Calculated properties

Within r2SCAN+rVV10, Mg on W's site in free-standing monolayer 2H-WS2 (remark: a lower bound, as the guest's own compounds aren't counted; not checked against measurements) is found to have a formation energy when neutral (W-rich, with Mg from hcp Mg) of 3.17 eV and a formation energy when neutral (S-rich, with Mg from hcp Mg) of 0.62 eV.

P substituting for S beside an empty S site in the other S sublayer of an unsupported 2H-MoS2 monolayer was studied in rev-vdW-DF2 (remark: a lower bound, as the guest's own compounds aren't counted; not checked against measurements), where its formation energy when neutral (Mo-rich, with P from black P) equals 2.03 eV and its formation energy when neutral (S-rich, with P from black P) equals 4.70 eV.

the Re-on-W substitutional defect in suspended monolayer 2H-WSe2 subjected to 2% equibiaxial tension was studied in HSE06 (remark: a hybrid suits the metal reservoir poorly; a lower bound, as the guest's own compounds aren't counted; not checked against measurements), where its formation energy when neutral (W-rich, with Re from hcp Re) equals 1.44 eV and its formation energy when neutral (Se-rich, with Re from hcp Re) equals -0.47 eV.

Within HSE06, freestanding monolayer 2H-MoSe2 with SH at the Se site (remark: a lower bound, as the guest's own compounds aren't counted; not checked against measurements) is found to have a formation energy when neutral (Mo-rich, with S from α-S and H from H2 gas) of -0.12 eV and a formation energy when neutral (Se-rich, with S from α-S and H from H2 gas) of 1.04 eV.